With harmonic transition-state theory on rev-vdW-DF2, we obtain for hydrogenation of the surface acac ligand to Hacac* by N$_{2}$H$_{4}$*, leaving NH$_{2}$NH*, on Ir(111) (Hacac: acetylacetone (enol), acac: acetylacetonate) (remark: this method missed its lab check on barriers) a log₁₀(k$_{1}$/s⁻¹), forward step, per site with θ = 1 for each adsorbed reactant, T = 200 °C of 11.9, a log₁₀(k$_{1}$/s⁻¹), forward step, per site with θ = 1 for each adsorbed reactant, T = 300 °C of 12.0, a log₁₀(k$_{1}$/s⁻¹), forward step, per site with θ = 1 for each adsorbed reactant, T = 400 °C of 12.1 and a log₁₀(k_−1/s⁻¹), reverse step, per site with θ = 1 for each reacting adsorbate, T = 300 °C of 10.6.